First-principles data

| Formula | Symmetry | System | Method | Remark | Result |
|---|---|---|---|---|---|
| β-Ga2O3 | C2/m | N on O's site next to N on O's site, in its lowest form at each charge | r2SCAN meta-GGA | the pair may not be bound; not checked against measurements | relaxation volume at charge -2, Fermi level at the top of the valence band 8.2 Å^3; relaxation volume for q = -2, E$_F$ at the CBM -6.3 Å^3; change in formation energy per unit tensile biaxial strain in the (001) plane for charge state -2 with the Fermi level at the valence band maximum -143 meV/%; strain derivative of the defect formation energy under uniaxial tension along [100], charge state -2, Fermi level at the VBM -58 meV/% |
| sinoite (N$_2$OSi$_2$) | - | $\mathrm{Vac_{N}}$ center, lowest-energy structure taken separately for each charge | r2SCAN meta-GGA | not checked against measurements | relaxation volume at charge -1, Fermi level at the top of the valence band 0.2 Å^3; relaxation volume for q = -1, E$_F$ at the CBM -10.5 Å^3; change in formation energy per unit tensile biaxial strain in the (001) plane for charge state -1 with the Fermi level at the valence band maximum -141 meV/%; strain derivative of the defect formation energy under uniaxial tension along [100], charge state -1, Fermi level at the VBM -34 meV/% |
| monoclinic O$_2$Zr | P2$_1$/c | $\mathrm{Be_{Zr}}$ center, lowest-energy structure taken separately for each charge | r2SCAN meta-GGA | not checked against measurements | relaxation volume at charge -2, Fermi level at the top of the valence band 5.6 Å^3; relaxation volume for q = -2, E$_F$ at the CBM 5.3 Å^3; change in formation energy per unit tensile biaxial strain in the (001) plane for charge state -2 with the Fermi level at the valence band maximum -57 meV/%; strain derivative of the defect formation energy under uniaxial tension along [100], charge state -2, Fermi level at the VBM -115 meV/% |
| B2 NiAl | Pm-3m | In on Ni's site | DFT (PBEsol) | not checked against measurements | relaxation volume 13.5 Å^3; rate of change of formation energy with (001) in-plane biaxial tensile strain -101 meV/%; slope of defect formation energy vs. axial tensile strain, uniaxial stress in the [100] direction -31 meV/% |
| zinc-blende GaP | - | $\mathrm{Ti_{Ga}}$-$\mathrm{Vac_{Ga}}$ complex, lowest-energy state along the hop path | HSE06 hybrid DFT | not checked against measurements | relaxation volume at charge -2, Fermi level at the top of the valence band -7.2 Å^3; relaxation volume for q = -2, E$_F$ at the CBM -0.8 Å^3 |
| rutile GeO2 | P42/mnm | Ti on Ge's site, in its lowest form at each charge | r2SCAN meta-GGA | not checked against measurements | defect relaxation volume for q = 0 3.5 Å^3; dE_f/dε for biaxial strain in the (001) plane, tension positive, q = 0 -58 meV/%; strain derivative of the defect formation energy under uniaxial tension along [100], charge state 0 -15 meV/% |
| Nb | Im$\bar{3}$m | $\mathrm{C_{i}}$ center | r2SCAN meta-GGA | - | relaxation volume in a 216-site supercell 8.4 Å^3; distance from the point-defect atom to the closest niobium atom 2.07 Å; net atomic charge of the C defect atom from Bader analysis -1.88 e |
| sapphire (Al$_2$O$_3$) | - | $\mathrm{Vac_{O}}$-$\mathrm{Vac_{O}}$ complex, lowest-energy structure taken separately for each charge | HSE06 hybrid DFT | not checked against measurements | relaxation volume at charge +2, Fermi level at the top of the valence band 3.2 Å^3; relaxation volume for q = +2, E$_F$ at the CBM 19.6 Å^3; change in formation energy per unit tensile biaxial strain in the (001) plane for charge state +2 with the Fermi level at the valence band maximum 90 meV/%; dE_f/dε for uniaxial stress ∥ [100] (ε > 0 in tension, q = +2, E$_F$ = E$_{VBM}$, min. over orientations) 5 meV/%; upper limit over orientations of the formation energy vs. tensile strain slope, uniaxial stress along [100], charge +2, Fermi energy at the valence band edge 58 meV/% |
| AlSb | F$\bar{4}$3m | Y on Al's site at the intrinsic stacking fault on (111), charge state 0 | r2SCAN (VASP) | - | defect relaxation volume away from the fault, in the bulk-like region 23.0 Å^3 |
| 2H-AlN | - | $\mathrm{Mg_{Al}}$-$\mathrm{Vac_{Al}}$ complex, lowest-energy structure taken separately for each charge | r2SCAN meta-GGA | the spin is unsure; not checked against measurements | relaxation volume at charge -1, Fermi level at the top of the valence band 8.6 Å^3; relaxation volume for q = -1, E$_F$ at the CBM 1.8 Å^3; change in formation energy per unit tensile biaxial strain in the (001) plane for charge state -1 with the Fermi level at the valence band maximum -294 meV/%; dE_f/dε for uniaxial stress ∥ [100] (ε > 0 in tension, q = -1, E$_F$ = E$_{VBM}$, min. over orientations) -108 meV/%; upper limit over orientations of the formation energy vs. tensile strain slope, uniaxial stress along [100], charge -1, Fermi energy at the valence band edge -103 meV/% |
| Al$_3$Ni$_2$ | P$\bar{3}$m1 | $\mathrm{Ni_{i}}$ center | r2SCAN meta-GGA | - | relaxation volume in a 180-site supercell 2.1 Å^3; distance from the point-defect atom to the closest aluminum atom 2.49 Å; net atomic charge of the Ni defect atom from Bader analysis -1.51 e |
| body-centered cubic Mo | - | $\mathrm{Ag_{Mo}}$-$\mathrm{Vac_{Mo}}$ complex, lowest-energy state along the hop path | RPBE | the same calculation in PBEsol missed its lab check | relaxation volume -4.3 Å^3 |